DFT results

- AlGa4Sb5 [I-4, no. 82]: LDA hole mass (harmonic mean over directions) 0.059 m_e, shear modulus (Hill average) 34.09 GPa, Young's modulus (Hill average) 85.10 GPa, elastic constant C11 95.29 GPa, elastic constant C12 33.36 GPa
- AuScO2 [R-3m, no. 166]: LDA hole mass (harmonic mean over directions) 0.304 m_e, shear modulus (Hill average) 46.27 GPa, Young's modulus (Hill average) 127.0 GPa, elastic constant C11 228.1 GPa, elastic constant C12 85.80 GPa
- Sc2RbBr7 [Cmmm, no. 65]: PBEsol (remark: doubtful) hole mass (harmonic mean over directions) 1.447 m_e
- Be2Si2Bi3Sb [C2, no. 5]: r²SCAN hole mass (harmonic mean over directions) 0.147 m_e
- Sb2GaN2As [P3m1]: PBEsol (remark: doubtful: the gap is so narrow that the bands may be inverted) hole mass (harmonic mean over directions) 0.315 m_e
- Zn2GeSeS3 [Cm]: PBEsol hole mass (harmonic mean over directions) 0.692 m_e, shear modulus (Hill average) 25.46 GPa, Young's modulus (Hill average) 63.90 GPa, Poisson's ratio (Hill average) 0.255, longitudinal speed of sound in a polycrystal 4.298 km/s
- Sc2Te3 [R-3, no. 148]: r²SCAN hole mass (harmonic mean over directions) 0.218 m_e
- Ga4P2AsSb [I-42m]: r²SCAN hole mass (harmonic mean over directions) 0.156 m_e
- Al3GaAs3Sb [P3m1, no. 156]: MS2 hole mass (harmonic mean over directions) 0.276 m_e
- AlInSrSe4 [P4/nbm, no. 125]: TASK hole mass (harmonic mean over directions) 0.918 m_e
- InYI4 [C2/m, no. 12]: rVV10 hole mass (harmonic mean over directions) 0.439 m_e, shear modulus (Hill average) 7.12 GPa, Young's modulus (Hill average) 18.30 GPa, Poisson's ratio (Hill average) 0.284
- AlInMgO4 [R3m, no. 160]: TASK hole mass (harmonic mean over directions) 2.653 m_e
- MgCa2S3 [P-3m1, no. 164]: WC hole mass (harmonic mean over directions) 0.508 m_e
- Te4Sb3AsI4 [Cm, no. 8]: r²SCAN+D3(BJ) hole mass (harmonic mean over directions) 0.657 m_e, highest zone-centre vibration of the computed cell 195.3 cm⁻¹, energy of mixing from TeAsI and TeSbI in the P21/m structure 1.345 meV/atom
- HfCuLiBr6 [R3, no. 146]: OFR2 (remark: doubtful: the cell isn't fully relaxed) hole mass (harmonic mean over directions) 1.724 m_e
- AuAgY2Sr2Se6 [Amm2, no. 38]: PBEsol hole mass (harmonic mean over directions) 0.343 m_e, shear modulus (Hill average) 16.33 GPa, Young's modulus (Hill average) 44.31 GPa, highest zone-centre vibration of the computed cell 191.0 cm⁻¹, energy of mixing from SrYAgSe3 and SrYAuSe3 in the Cmcm structure -0.466 meV/atom, Poisson's ratio (Hill average) 0.357